| crystal | case | functional | remark | Eb(F) referenced to F interstitial 5.8 Å inside a-In2O3, bound > 0, EF = EV of a-In2O3 [eV] |
|---|---|---|---|---|
| Sn_In-F complex near the a-HfO2/a-In2O3 interface | distance from interface 1 into the amorphous In2O3: 3.0 Å | r2SCAN meta-GGA | one site in one model; includes a wider rearrangement of the stack; not checked against measurements | -0.47 |